crystal & theory & net Bader charge on the adsorbate [e] & work function change on adsorption (one adsorbate per 1.16 nm²) [eV] & highest harmonic wavenumber of the adsorbate [cm-1] \\
\hline
CCCHCHCHCC adsorbed on Rh(100) & rev-vdW-DF2 & -0.91 & -0.55 & 3051 \\